Calculated properties

Within PBE, Ga substituting for Ge (site 2 of 4) in Si2GeN4 (P1) (1 in 4) (remark: doubtful: the moment doesn't fit the electron count, so bands are partly filled on this k-mesh) is found to have a net spin magnetisation per cell of 0.500 Bohr magnetons and a largest local spin magnetic moment μ_spin of 0.105 Bohr magnetons.
A neutral Mo-on-S antisite in 2H-MoSSe (P63mc) (24-atom cell) was studied in rev-vdW-DF2, where its net spin magnetisation per cell equals 2.004 Bohr magnetons and its largest local spin magnetic moment μ_spin equals 1.549 Bohr magnetons.
A neutral P monovacancy (V_P) (site 3 of 4) in Ga5AlP4As2 (P3m1) (36-atom simulation cell) was studied in WC (remark: doubtful), where its net spin magnetisation per cell equals 0.250 Bohr magnetons and its largest local spin magnetic moment μ_spin equals 0.022 Bohr magnetons.
Within r2SCAN+D3(BJ), a neutral Li interstitial in Al3PAs2 (P3m1) (24-atom cell) (remark: doubtful) is found to have a net spin magnetisation per cell of 0.308 Bohr magnetons and a largest local spin magnetic moment μ_spin of 0.006 Bohr magnetons.
Within PBE+D3, a neutral Mg-on-Ga antisite (4-fold site) in Mg2Ga3AlO8 (Cm) (28-atom cell) (remark: doubtful) is found to have a net spin magnetisation per cell of 0.000 Bohr magnetons and a largest local spin magnetic moment μ_spin of 0.000 Bohr magnetons.
Within PBEsol, Ag substituting for Cd in wurtzite CdO (P63mc) (under -1% of biaxial strain in the (0001) plane, 12.5% Ag) is found to have a net spin magnetisation per cell of 0.995 Bohr magnetons and a largest local spin magnetic moment μ_spin of 0.312 Bohr magnetons.
Within PBE, a C-for-N substitution (C_N) (next to 3 Hf) in Hf3Ge3N8 (R3) (C doping level: 12.5%) (remark: doubtful: the moment doesn't fit the electron count, so bands are partly filled on this k-mesh) is found to have a net spin magnetisation per cell of 0.587 Bohr magnetons and a largest local spin magnetic moment μ_spin of 0.127 Bohr magnetons.
Within LDA, substitutional Al (Al_C) in BC8 carbon (1 of 32 replaced) is found to have a net spin magnetisation per cell of 0.912 Bohr magnetons and a largest local spin magnetic moment μ_spin of 0.166 Bohr magnetons.
A Cu-for-Mg substitution (Cu_Mg) in wurtzite magnesium telluride (1 of 18 replaced) was studied in PBE, where its net spin magnetisation per cell equals 0.941 Bohr magnetons and its largest local spin magnetic moment μ_spin equals 0.218 Bohr magnetons.
N substituting for O (site 2 of 4) in monoclinic RbTaO3 (C2/m) (8.33% N) was studied in r²SCAN, where its net spin magnetisation per cell equals 1 Bohr magnetons and its largest local spin magnetic moment μ_spin equals 0.537 Bohr magnetons.
A neutral Sn monovacancy (V_Sn) (site 3 of 3) in ordered Sn0.25Si0.25Ge0.5 (P3m1) (36-atom simulation cell) was studied in r²SCAN (remark: doubtful), where its net spin magnetisation per cell equals 0.462 Bohr magnetons and its largest local spin magnetic moment μ_spin equals 0.054 Bohr magnetons.
Within PBE, a Sb-for-Te substitution (Sb_Te) in ordered CdSe0.5Te0.5 (P3m1) (1 of 9 replaced) (remark: doubtful) is found to have a net spin magnetisation per cell of 0.000 Bohr magnetons and a largest local spin magnetic moment μ_spin of 0.000 Bohr magnetons.
A Pt-for-Au substitution (Pt_Au) in P-aurous bromide (1 of 16 replaced) was studied in LDA (remark: doubtful), where its net spin magnetisation per cell equals 0.001 Bohr magnetons and its largest local spin magnetic moment μ_spin equals 0.000 Bohr magnetons.
A neutral Cd monovacancy (V_Cd) in cadmium hafnate (R3c) (70-atom simulation cell) was studied in PBE (remark: doubtful: the moment doesn't fit the electron count, so bands are partly filled on this k-mesh), where its net spin magnetisation per cell equals 0.684 Bohr magnetons and its largest local spin magnetic moment μ_spin equals 0.041 Bohr magnetons.
Within PBEsol, Nb substituting for Hf in Ba2HfZrO6 (P4/mmm) (1 in 4) (remark: doubtful) is found to have a net spin magnetisation per cell of 0.259 Bohr magnetons and a largest local spin magnetic moment μ_spin of 0.066 Bohr magnetons.
Sb substituting for Te (site 6 of 6) in Mg3Cd5Se2Te6 (Cm) (1 in 18) was studied in LDA (remark: doubtful), where its net spin magnetisation per cell equals 0.389 Bohr magnetons and its largest local spin magnetic moment μ_spin equals 0.062 Bohr magnetons.
A neutral Ga monovacancy (V_Ga) (site 2 of 2) in ordered In0.75Ga0.25Se (P3m1) (48-atom simulation cell) was studied in PBE+D4 (remark: doubtful: the moment doesn't fit the electron count, so bands are partly filled on this k-mesh), where its net spin magnetisation per cell equals 0.625 Bohr magnetons and its largest local spin magnetic moment μ_spin equals 0.040 Bohr magnetons.
Within HSEsol, a C-for-N substitution (C_N) (next to 3 Al) in Al3V3N8 (R3) (C doping level: 12.5%) is found to have a net spin magnetisation per cell of 0.999 Bohr magnetons and a largest local spin magnetic moment μ_spin of 0.360 Bohr magnetons.
Cl substituting for O (site 3 of 3) in CrO3 (Ama2) (1 in 24) was studied in r²SCAN, where its net spin magnetisation per cell equals 1 Bohr magnetons and its largest local spin magnetic moment μ_spin equals 0.468 Bohr magnetons.
Within PBE, a neutral Ni monovacancy (V_Ni) in CoNi2Al3 (Cmmm) (24-atom simulation cell) (remark: doubtful) is found to have a net spin magnetisation per cell of 0.823 Bohr magnetons.
Ag substituting for Be in BeLa3PS4 (P-43m) (1 in 4) was studied in PBEsol (remark: doubtful), where its net spin magnetisation per cell equals 0.299 Bohr magnetons and its largest local spin magnetic moment μ_spin equals 0.025 Bohr magnetons.
Within revTPSS, a Mn-for-Cd substitution (Mn_Cd) in ordered Cd0.5Hg0.5S (Cm) (25% Mn-doped, under +0.8% (10-10) epitaxial strain) is found to have a net spin magnetisation per cell of 5 Bohr magnetons and a largest local spin magnetic moment μ_spin of 4.215 Bohr magnetons.
Within LDA, Sb substituting for Se (site 1 of 2) in WSeS (C2/m) (1 in 8) (remark: doubtful: the moment doesn't fit the electron count, so bands are partly filled on this k-mesh) is found to have a net spin magnetisation per cell of 0.554 Bohr magnetons and a largest local spin magnetic moment μ_spin of 0.081 Bohr magnetons.
A neutral La vacancy (next to 1 N and 3 O) in La3Al3N2O6 (Cm) (28-atom cell) was studied in PBEsol, where its net spin magnetisation per cell equals 3 Bohr magnetons and its largest local spin magnetic moment μ_spin equals 0.927 Bohr magnetons.
A neutral N interstitial (N_i) in aluminium nitride (48-atom simulation cell) was studied in PBEsol, where its net spin magnetisation per cell equals 1 Bohr magnetons and its largest local spin magnetic moment μ_spin equals 0.259 Bohr magnetons.
An As-for-Se substitution (As_Se) (site 1 of 6) in HfZrSnSe6 (P3m1) (1 of 24 replaced) was studied in r²SCAN (remark: doubtful), where its net spin magnetisation per cell equals 0.997 Bohr magnetons.
An In-for-W substitution (In_W) (next to 6 S) in ordered WS1.5Te0.5 (P-3m1) (In doping level: 25%) was studied in r²SCAN (remark: doubtful), where its net spin magnetisation per cell equals 0.137 Bohr magnetons and its largest local spin magnetic moment μ_spin equals 0.042 Bohr magnetons.
A neutral N monovacancy (V_N) (site 4 of 8) in ordered Si0.5Ge2.5N4 (Pm) (28-atom simulation cell) was studied in PW91 (remark: doubtful: the moment doesn't fit the electron count, so bands are partly filled on this k-mesh), where its net spin magnetisation per cell equals 0.529 Bohr magnetons and its largest local spin magnetic moment μ_spin equals 0.054 Bohr magnetons.
Within PBE, a neutral As monovacancy (V_As) (site 4 of 5) in Ga5Al2P2As5 (Cm) (42-atom simulation cell) (remark: doubtful) is found to have a net spin magnetisation per cell of 0.333 Bohr magnetons and a largest local spin magnetic moment μ_spin of 0.042 Bohr magnetons.
Within PBEsol, a neutral F monovacancy (V_F) in sodium tetrafluoroaurate(III) (I4/mcm) (24-atom simulation cell) is found to have a net spin magnetisation per cell of 0.999 Bohr magnetons and a largest local spin magnetic moment μ_spin of 0.517 Bohr magnetons.
A Ge-for-N substitution (Ge_N) in nitrate of soda (C2/c) (1 of 6 replaced) was studied in PBEsol (remark: doubtful: the moment doesn't fit the electron count, so bands are partly filled on this k-mesh), where its net spin magnetisation per cell equals 0.894 Bohr magnetons and its largest local spin magnetic moment μ_spin equals 0.177 Bohr magnetons.
Within r²SCAN, a neutral Y vacancy (site 3 of 3) in Y6InAlN8 (C2/m) (32-atom cell) (remark: doubtful: the moment doesn't fit the electron count, so bands are partly filled on this k-mesh) is found to have a net spin magnetisation per cell of 2.863 Bohr magnetons and a largest local spin magnetic moment μ_spin of 0.320 Bohr magnetons.